DFT results

RPBE//rev-vdW-DF2 gives the reaction Ru(EtCp)(dmpd)* → Ru(CH3C(CH)CHC(CH2)CH3)(EtCp)* + H* on Ru(0001) (dmpd: 2,4-dimethylpentadienyl) a transition-state energy relative to the gas-phase reactant of 1.69 eV. optB88-vdW//rev-vdW-DF2 predicts that CH3OH* → CH3O* + H* on Mo(110) precovered with 2.7 CH2CHCH2/nm² (A = 1.12 nm²) (remark: the same calculation in rev-vdW-DF2 missed its lab check on clean surfaces' barriers; any barrier to entering the layer is left out) has a transition-state energy relative to the gas-phase reactant of -0.40 eV. r2SCAN+rVV10//rev-vdW-DF2 predicts that O2* → 2 O* on EtCp-precovered Ir(111) (1.2 EtCp/nm²) (A = 1.61 nm²) (remark: the same calculation in rev-vdW-DF2 missed its lab check on clean surfaces' barriers; any barrier to entering the layer is left out) has a transition-state energy relative to the gas-phase reactant of -1.32 eV. r2SCAN+rVV10//rev-vdW-DF2 gives the decomposition of adsorbed SiH3N(C(CH3)(NCH3))(CH3) to adsorbed N,N'-dimethylacetamidinate and adsorbed SiH3 over Rh(111) (Me-amd: N,N'-dimethylacetamidinate) (remark: the same calculation in rev-vdW-DF2 missed its lab check; it probably has a faster way to split; only an estimate, as no saddle converged; the slab's lower magnetic state isn't used; a reactant or product has no intact minimum) a transition-state energy relative to the gas-phase reactant of -0.67 eV.